Sc3Rh5B2 [P4/mbm], structure optimized with r2SCAN
functional: r²SCAN
ρλ along the a axis at constant λ: 27.4 ×10⁻¹⁶ Ω m²
c-axis ρ₀λ figure of merit in the constant-mean-free-path approximation: 10.2 ×10⁻¹⁶ Ω m²
resistivity times electron mean free path (same λ for all states, from the directional mean of the conductivity): 17.5 ×10⁻¹⁶ Ω m²

a-SiO2 (4.1 OH/nm²), reaction O-[C3H9Si]* + WCl5 → O-WCl4* + [C3H9Si]Cl at a full inhibitor layer of (dimethylamino)trimethylsilane (bound by SiMe3(NMe2) + H* → SiC3H9* + C2H7N; 2.8 per nm²), 1.45 nm² of surface per supercell
functional: rev-vdW-DF2//r2SCAN+rVV10
remark: not checked against measurements; one patch of a glass that a learned potential made; the slab has a lower form
transition-state energy relative to the separated reactants: 1.45 eV
Ea from the adsorbed state: 1.90 eV
reaction energy to the adsorbed products, relative to the separated reactants: 0.69 eV
ΔE, separated reactants → separated products: 0.08 eV

aqueous conversion of [Ti(C2O4)(OH)2(H2O)2] (distorted octahedral, singlet, ligand bound by 2 carboxyl O) to [TiO(C2O4)(H2O)4] (pentagonal bipyramidal, singlet, ligand bound by 2 carboxyl O), balanced by liquid water; ligand, in any protonation state: oxalate
functional: ωB97M-V/SMD//B3LYP-D4 with no outer waters
remark: not checked against measurements
standard ΔG at 25 °C: 24.8 kJ/mol

Si(100)-(2×1) surface with all dimers doubly occupied by Cl (one per dimer atom), one impact of a neutral 50 eV Ar atom, incident at 55° from the normal, on a line that passes 1.76 Å from Cl 1.9 Å above the top and 0.50 Å from Cl 1.9 Å above the top, slab at 0 K, depths below the host's highest atom, negative above it
functional: r2SCAN molecular dynamics
remark: one trajectory, not a mean
instantaneous slab kinetic energy (t = 162.7 fs): 11.36 eV
instantaneous slab kinetic energy (t = 414.7 fs): 10.04 eV

Hf vacancy in freestanding monolayer 1T-HfS2
functional: r2SCAN+rVV10
remark: one charge is never the lowest in HSE06 (negative U); such values missed their lab check
trap level Et − Ev (+/0): -0.17 eV
trap depth Ec − Et (+/0): 1.80 eV
absolute (+1/0) transition level (vacuum level = 0): -6.88 eV
trap level Et − Ev (0/-): 1.37 eV
trap depth Ec − Et (0/-): 0.25 eV
absolute (0/-1) transition level (vacuum level = 0): -5.34 eV

As-doped 2H-WSe2 (P63/mmc) with 1.56% of Se sites substituted (5.0×10²⁰ cm⁻³), bulk layered structure, periodically repeated neutral impurities, r2SCAN+rVV10 lattice of the pure host, spin-orbit coupling not included
functional: LAK on r2SCAN+rVV10 geometries
remark: not checked against measurements
root-mean-square matrix element for hole scattering by dopants, multiplied by the cell volume, at wavevector transfer 0.95 Å⁻¹ and 0.27 eV from the band edge: 9 eV Å³

surface reaction Mo(cyclo[C(CHCH3)CHCHCHCHCH])_ads → Mo_ads + cyclo[C(CHCH3)CHCHCHCHCH]_ads on Mo(111)
functional: r2SCAN+rVV10//rev-vdW-DF2
remark: the same calculation in rev-vdW-DF2 missed its lab check; a much lower path may exist; an earlier saddle may be higher; no saddle, and the path may rise further
barrier along the proposed path, relative to the adsorbed reactant: 1.13 eV

2H-aluminum nitride, complex formed by an yttrium-on-aluminum substitution and an aluminum vacancy defect, total magnetization (μB): 3 for q = 0, 2 for q = -1
functional: DD-r2SCAN + one-dimensional multiphonon theory with HSE06 coupling
remark: the spin is unsure; from an extrapolated curve; other routes probably dominate; depends on where the coupling is taken; such values missed their lab check badly, and real capture can be far faster
direct non-radiative multiphonon capture cross-section for holes at 300 K, defect initially in charge state -1: 2.7e-21 cm²

single N-for-O substitution in an amorphous oxide with cation composition In:Ga:Zn = 10:1:1, in place of an O atom that was bonded to four In atoms at 2.11, 2.18, 2.20 and 2.44 Å
functional: HISS
remark: a learned potential made the glass; not checked against measurements, and a related check on crystals missed; one site in one model
incorporation energy of ½N2 into the O vacancy (initial charge 0, final charge -1, Fermi energy at the CBM, negative if exothermic): 0.34 eV
incorporation energy of ½N2 into the O vacancy (initial charge +2, final charge -1, Fermi energy at the CBM, negative if exothermic): 0.40 eV

bare Ru(0001), reaction RuCpEt(CO)2 → Ru(C5H5)Et(CO)* + CO* (RuCpEt(CO)2 = dicarbonyl(cyclopentadienyl)(ethyl)ruthenium) at a full inhibitor layer of acetylacetone (enol) (bound by Hacac → C5H7O2* + ½ H2; 2.5 per nm²), less one molecule per cell,, 1.57 nm² cell
functional: optB88-vdW//r2SCAN+rVV10
remark: not checked against measurements; the top may be a constrained point on the way into the layer
transition-state energy relative to the separated reactants: -0.14 eV
TS energy on the inhibited surface relative to that on the uninhibited surface, each at its best site: 2.42 eV

S-substituted amorphous HfO2 (2.5 O/nm² replaced, initially bare surface), periodic surface cell, 1.20 nm² in area
functional: rev-vdW-DF2//r2SCAN+rVV10
remark: a rebuilt layer, which a real surface needn't reach; one patch of a glass that a learned potential made
ΔE_vac vs. the unmodified surface (referenced to the potential deep in the slab): 0.30 eV

elementary step BO* → B* + O* on the Si-terminated (111) surface of C54-TiSi2
functional: harmonic transition-state theory on rev-vdW-DF2
remark: this method missed its lab check on barriers; the surface itself rearranges
log₁₀ of the forward rate constant kf (s⁻¹) at 200 °C: 1.5
log₁₀ of the forward rate constant kf (s⁻¹) at 300 °C: 3.2
log₁₀ of the forward rate constant kf (s⁻¹) at 400 °C: 4.4
log₁₀(k_−1/s⁻¹), reverse step, per site with θ = 1 for each reacting adsorbate, T = 300 °C: 1.4